G0W0@r2SCAN, plus r2SCAN's shift by spin-orbit coupling run on tetragonal BiOCl (P4/nmm, No. 129), geometry: r2SCAN-rVV10 finished: computed band gap Eg = 3.69 eV; vs experimental value: band gap = 3.19 eV